the reaction RhO(MeCp)* → RhO* + (MeCp)* on Rh(100) was studied in harmonic transition-state theory on rev-vdW-DF2 (remark: this method missed its lab check on barriers; a bond is so stretched that an adsorbate may be little more than its pieces), where its log10 of the forward rate constant in s⁻¹ at 200 °C equals 5.8, its log10 of the forward rate constant in s⁻¹ at 300 °C equals 6.9 and its log10 of the forward rate constant in s⁻¹ at 400 °C equals 7.8.

the dissociation of adsorbed SiFI3 into adsorbed SiFI2 and I on Mo/Si-terminated tetragonal MoSi2(110) was studied in harmonic transition-state theory on optB88-vdW//rev-vdW-DF2 (remark: the same calculation in rev-vdW-DF2 missed its lab check on barriers; it probably has a faster way to split), where its log10 of the forward rate constant in s⁻¹ at 200 °C equals 9.4, its log10 of the forward rate constant in s⁻¹ at 300 °C equals 10.0, its log10 of the forward rate constant in s⁻¹ at 400 °C equals 10.4, its lg(k_rev/s⁻¹) at 300 °C, site-normalised, unit coverages equals 3.8 and its base-10 logarithm of the reactive sticking coefficient at 300 °C equals 0.0.

the dissociation of adsorbed ZnF2 into adsorbed ZnF and F on Pt(111) was studied in harmonic transition-state theory on rev-vdW-DF2 (remark: this method missed its lab check on barriers), where its log10 of the forward rate constant in s⁻¹ at 200 °C equals 9.2, its log10 of the forward rate constant in s⁻¹ at 300 °C equals 9.7, its log10 of the forward rate constant in s⁻¹ at 400 °C equals 10.1, its lg(k_rev/s⁻¹) at 300 °C, site-normalised, unit coverages equals 11.1 and its base-10 logarithm of the reactive sticking coefficient at 300 °C equals 0.0.

Within harmonic transition-state theory on optB88-vdW//rev-vdW-DF2, the reaction Ru(C6H6)(chd)* → Ru(chd)* + C6H6* on Ru(10-15) precovered with 11.8 H per nm² (1.69 nm² cell, chd: 1,3-cyclohexadiene) (remark: the same calculation in rev-vdW-DF2 missed its lab check on clean surfaces' barriers; an adsorbate's ring lies on the surface, and has nearly left its metal; may be too fast, as any rise to the separated fragments isn't counted) is found to have a log10 of the forward rate constant in s⁻¹ at 200 °C of 9.9, a log10 of the forward rate constant in s⁻¹ at 300 °C of 10.5 and a log10 of the forward rate constant in s⁻¹ at 400 °C of 11.0.

the reaction AlH(CH3)2* → AlH(CH3)* + CH3* on Al/Sc-terminated Al3Sc(111) precovered with 8.6 CH3 per nm² (1.16 nm² cell) was studied in harmonic transition-state theory on r2SCAN+rVV10//rev-vdW-DF2 (remark: the same calculation in rev-vdW-DF2 missed its lab check on clean surfaces' barriers), where its log10 of the forward rate constant in s⁻¹ at 200 °C equals -4.4, its log10 of the forward rate constant in s⁻¹ at 300 °C equals -1.8, its log10 of the forward rate constant in s⁻¹ at 400 °C equals -0.1 and its log10(reaction probability per collision from the gas) at 300 °C, site blocking by the layer ignored equals -13.8.

Within harmonic transition-state theory on RPBE//rev-vdW-DF2, the reaction chd* → cyclo[CH2CHCHCHCHCH]* + H* on Mo(110) precovered with 2.3 (Cp) per nm² (1.75 nm² cell, chd: 1,3-cyclohexadiene) (remark: may be too fast, as any rise to the separated fragments isn't counted; the reactant is unbound in this method, so this means little) is found to have a log10 of the forward rate constant in s⁻¹ at 200 °C of 11.8, a log10 of the forward rate constant in s⁻¹ at 300 °C of 12.1 and a log10 of the forward rate constant in s⁻¹ at 400 °C of 12.3.

Within harmonic transition-state theory on optB88-vdW//rev-vdW-DF2, Ni(CH3N(CH3)CH2CHN(CH3)CH3)Cl2* → NiCl2* + CH3N(CH3)CH2CHN(CH3)CH3* on the Al-terminated NiAl(100) surface (remark: the same calculation in rev-vdW-DF2 missed its lab check on barriers; the saddle has no imaginary mode on a rigid slab; an earlier saddle may be higher) is found to have a log10 of the forward rate constant in s⁻¹ at 200 °C of 10.8, a log10 of the forward rate constant in s⁻¹ at 300 °C of 11.2, a log10 of the forward rate constant in s⁻¹ at 400 °C of 11.5 and a lg(k_rev/s⁻¹) at 300 °C, site-normalised, unit coverages of 9.1.

Within harmonic transition-state theory on optB88-vdW//rev-vdW-DF2, the elementary step Al(CH3CH(CH2)CH3)2* + ZrBr4* → Al(CH3CH(CH2)CH3)2Br* + ZrBr3* over the Al-terminated D023 ZrAl3(110) slab (remark: the same calculation in rev-vdW-DF2 missed its lab check on barriers; further bonds break past the saddle) is found to have a log10 k_fwd (s⁻¹ per site, unit coverages) at 200 °C of 5.5, a log10 k_fwd (s⁻¹ per site, unit coverages) at 300 °C of 6.8, a log10 k_fwd (s⁻¹ per site, unit coverages) at 400 °C of 7.8 and a lg(k_rev/s⁻¹) at 300 °C, site-normalised, unit coverages of 10.7.

the decomposition of SiH3N(CH3)2* to SiH2N(CH3)2* + H* over silicon-terminated C54 TiSi2(111) with additional preadsorbed silicon (8.8 atoms/nm²) (1.36 nm² of surface per periodic cell) was studied in harmonic transition-state theory on r2SCAN+rVV10//rev-vdW-DF2 (remark: the same calculation in rev-vdW-DF2 missed its lab check on clean surfaces' barriers), where its log10 of the forward rate constant in s⁻¹ at 200 °C equals 5.3, its log10 of the forward rate constant in s⁻¹ at 300 °C equals 6.4, its log10 of the forward rate constant in s⁻¹ at 400 °C equals 7.2, its lg(k_rev/s⁻¹) at 300 °C, site-normalised, unit coverages equals 2.6 and its base-10 logarithm of the reactive sticking coefficient at 300 °C equals -3.4.

the reaction HBr* → Br* + H* on Al-terminated Al3Ta(110) precovered with 7.2 Br per nm² (1.4 nm² cell) was studied in harmonic transition-state theory on r2SCAN+rVV10//rev-vdW-DF2 (remark: the same calculation in rev-vdW-DF2 missed its lab check on clean surfaces' barriers; the surface itself rearranges; the layer has a lower arrangement that the search missed; may include a further rebuilding of the surface; the saddle is mainly another motion than the bond's breaking), where its log10 of the forward rate constant in s⁻¹ at 200 °C equals 9.0, its log10 of the forward rate constant in s⁻¹ at 300 °C equals 9.5 and its log10 of the forward rate constant in s⁻¹ at 400 °C equals 9.8.

Within harmonic transition-state theory on rev-vdW-DF2, the reaction SiCl* + H* → HCl* + Si* on Si/Ti-terminated Ti5Si3(0001) (remark: this method missed its lab check on barriers; the program warned about an electronic state; only an estimate, as no saddle converged) is found to have a log10 k_fwd (s⁻¹ per site, unit coverages) at 200 °C of -11.2, a log10 k_fwd (s⁻¹ per site, unit coverages) at 300 °C of -7.0, a log10 k_fwd (s⁻¹ per site, unit coverages) at 400 °C of -4.0 and a lg(k_rev/s⁻¹) at 300 °C, site-normalised, unit coverages of 11.8.

the formation of CoH(PF3)3* and PF3* from CoH(PF3)4* on the Co/Si-terminated (100) facet of CoSi already carrying 14.1 Si adatoms per nm² (1.56 nm² of surface per periodic cell) was studied in harmonic transition-state theory on r2SCAN+rVV10//rev-vdW-DF2 (remark: the same calculation in rev-vdW-DF2 missed its lab check on clean surfaces' barriers; the slab's lower magnetic state isn't used; may be too fast, as any rise to the separated fragments isn't counted), where its log10 of the forward rate constant in s⁻¹ at 200 °C equals -3.4, its log10 of the forward rate constant in s⁻¹ at 300 °C equals -0.8, its log10 of the forward rate constant in s⁻¹ at 400 °C equals 1.0 and its base-10 logarithm of the reactive sticking coefficient at 300 °C equals -12.7.

Within harmonic transition-state theory on r2SCAN+rVV10//rev-vdW-DF2, *AlHI → *AlI + *H on Ni2Al3(10-11) (Al-terminated) (remark: the same calculation in rev-vdW-DF2 missed its lab check on barriers) is found to have a log10 of the forward rate constant in s⁻¹ at 200 °C of 9.5, a log10 of the forward rate constant in s⁻¹ at 300 °C of 10.1, a log10 of the forward rate constant in s⁻¹ at 400 °C of 10.6 and a lg(k_rev/s⁻¹) at 300 °C, site-normalised, unit coverages of 8.2.

WOCl4(ads) → WOCl3(ads) + Cl(ads) on tetragonal WSi2(112) (Si termination, Si precoverage 14.5 nm⁻²) (1.24 nm² of surface per periodic cell) was studied in harmonic transition-state theory on rev-vdW-DF2 (remark: this method missed its lab check on clean surfaces' barriers; the surface itself rearranges; the layer rearranges into a lower form than its reference; the search may have missed a lower arrangement of the layer; the barrier may be too low, as DFT didn't follow the whole path), where its log10 of the forward rate constant in s⁻¹ at 200 °C equals 12.0, its log10 of the forward rate constant in s⁻¹ at 300 °C equals 12.1, its log10 of the forward rate constant in s⁻¹ at 400 °C equals 12.1, its lg(k_rev/s⁻¹) at 300 °C, site-normalised, unit coverages equals 0.8 and its base-10 logarithm of the reactive sticking coefficient at 300 °C equals 0.0.

the reaction Rh(CH2CHCH2)(CO)* → Rh(CH2CHCH2)* + CO* on Si-terminated MnP-type RhSi(011) (axes b < a < c) precovered with 6.3 Cl per nm² (1.58 nm² of surface per periodic cell) was studied in harmonic transition-state theory on RPBE//rev-vdW-DF2 (remark: the barrier may be far too high, as the path may not begin at the reactant's lowest pose), where its log10 of the forward rate constant in s⁻¹ at 200 °C equals 2.9, its log10 of the forward rate constant in s⁻¹ at 300 °C equals 4.7, its log10 of the forward rate constant in s⁻¹ at 400 °C equals 6.0 and its lg(k_rev/s⁻¹) at 300 °C, site-normalised, unit coverages equals 1.7.

Within harmonic transition-state theory on rev-vdW-DF2, the reaction Cu(hfac)2* → Cu(CF3C(O)CC(CF3)O)(hfac)* + H* on Al/Cu-terminated η2-CuAl(001) (axes b < c < a) (hfac: hexafluoroacetylacetonate) (remark: this method missed its lab check on barriers; it probably has a faster way to split; only an estimate, as no saddle converged; further bonds break past the saddle) is found to have a log10 of the forward rate constant in s⁻¹ at 200 °C of 3.9, a log10 of the forward rate constant in s⁻¹ at 300 °C of 5.5, a log10 of the forward rate constant in s⁻¹ at 400 °C of 6.7, a lg(k_rev/s⁻¹) at 300 °C, site-normalised, unit coverages of 3.3 and a base-10 logarithm of the reactive sticking coefficient at 300 °C of 0.0.

the reaction Co(tmeda)Cl2* + Si(CH3)3* → Co(tmeda)Cl* + SiCl(CH3)3* on Co(0001) (tmeda: tetramethylethylenediamine) was studied in harmonic transition-state theory on r2SCAN+rVV10//rev-vdW-DF2 (remark: the same calculation in rev-vdW-DF2 missed its lab check on barriers; a bond is so stretched that an adsorbate may be little more than its pieces; the barrier may be far too high, as the path may not begin at the reactant's lowest pose; the path may not begin at the reactant's pose; only an estimate, as no saddle converged), where its log10 k_fwd (s⁻¹ per site, unit coverages) at 200 °C equals -11.6, its log10 k_fwd (s⁻¹ per site, unit coverages) at 300 °C equals -7.2 and its log10 k_fwd (s⁻¹ per site, unit coverages) at 400 °C equals -4.2.

Within harmonic transition-state theory on r2SCAN+rVV10//rev-vdW-DF2, the reaction Al(CH3CH(CH2)CH3)3I* → Al(CH3CH(CH2)CH3)3* + I* on Al/Cu-terminated θ-CuAl2(101) (remark: the same calculation in rev-vdW-DF2 missed its lab check on barriers; no saddle was found on the path) is found to have a log10 of the forward rate constant in s⁻¹ at 200 °C of 12.0, a log10 of the forward rate constant in s⁻¹ at 300 °C of 12.4, a log10 of the forward rate constant in s⁻¹ at 400 °C of 12.7 and a lg(k_rev/s⁻¹) at 300 °C, site-normalised, unit coverages of 9.2.

Within harmonic transition-state theory on rev-vdW-DF2, the elementary step cyclo[CCHCHCH(O)CHCH]* → cyclo[CCCHCH(O)CHCH]* + H* on the Ir(100) surface (remark: this method missed its lab check on barriers) is found to have a log10 of the forward rate constant in s⁻¹ at 200 °C of 8.5, a log10 of the forward rate constant in s⁻¹ at 300 °C of 9.4, a log10 of the forward rate constant in s⁻¹ at 400 °C of 10.0 and a lg(k_rev/s⁻¹) at 300 °C, site-normalised, unit coverages of 7.8.

Within harmonic transition-state theory on rev-vdW-DF2, the surface reaction Ta(CH3O)4N* → Ta(CH3O)3N* + CH3O* on the N termination of ε-phase TaN(10-11) (remark: this method missed its lab check on barriers) is found to have a log10 of the forward rate constant in s⁻¹ at 200 °C of 10.7, a log10 of the forward rate constant in s⁻¹ at 300 °C of 11.2, a log10 of the forward rate constant in s⁻¹ at 400 °C of 11.6 and a lg(k_rev/s⁻¹) at 300 °C, site-normalised, unit coverages of -0.5.

Within harmonic transition-state theory on rev-vdW-DF2, *CH3C → *CH2C + *H on the Al/Ru-terminated RuAl(110) facet (remark: this method missed its lab check on barriers) is found to have a log10 of the forward rate constant in s⁻¹ at 200 °C of 6.9, a log10 of the forward rate constant in s⁻¹ at 300 °C of 7.9, a log10 of the forward rate constant in s⁻¹ at 400 °C of 8.5 and a lg(k_rev/s⁻¹) at 300 °C, site-normalised, unit coverages of 8.3.

the decomposition of SiBrCl* to SiBr* and Cl* on the Sc/Si-terminated (010) surface of ScSi indexed with c < a < b was studied in harmonic transition-state theory on rev-vdW-DF2 (remark: this method missed its lab check on barriers; the barrier may be far too high, as the path may not begin at the reactant's lowest pose; the saddle is mainly another motion than the bond's breaking), where its log10 of the forward rate constant in s⁻¹ at 200 °C equals 5.8, its log10 of the forward rate constant in s⁻¹ at 300 °C equals 7.0 and its log10 of the forward rate constant in s⁻¹ at 400 °C equals 7.8.

the reaction Co(CH3N(CH2)CH2CH2N(CH3)CH3)* → Co* + CH3N(CH2)CH2CH2N(CH3)CH3* on Co/Si-terminated CoSi2(110) was studied in harmonic transition-state theory on RPBE//rev-vdW-DF2 (remark: an earlier saddle may be higher), where its log10 of the forward rate constant in s⁻¹ at 200 °C equals 9.4, its log10 of the forward rate constant in s⁻¹ at 300 °C equals 10.0, its log10 of the forward rate constant in s⁻¹ at 400 °C equals 10.4 and its lg(k_rev/s⁻¹) at 300 °C, site-normalised, unit coverages equals 4.7.

the bond-scission step SiIN(C(CH3)(NCH3))(CH3)* -> SiN(C(CH3)(NCH3))(CH3)* + I* on Ni/Si-terminated NiSi(010) in the b < a < c axis setting was studied in harmonic transition-state theory on optB88-vdW//rev-vdW-DF2 (remark: the same calculation in rev-vdW-DF2 missed its lab check on barriers), where its log10 of the forward rate constant in s⁻¹ at 200 °C equals 11.1, its log10 of the forward rate constant in s⁻¹ at 300 °C equals 11.3, its log10 of the forward rate constant in s⁻¹ at 400 °C equals 11.4 and its lg(k_rev/s⁻¹) at 300 °C, site-normalised, unit coverages equals 9.7.